Computed values

r²SCAN run on CsRbSr2F6 (R3) finished: density = 3.72 g/cm³, energy above competing phases = 68 meV/atom, cohesive energy = 4.65 eV/atom
r²SCAN run on Au2Ga6Pd (I4/mmm, tetragonal) finished: density = 9.21 g/cm³, cohesive energy = 3.40 eV/atom, states at Fermi level = 0.34 per eV per atom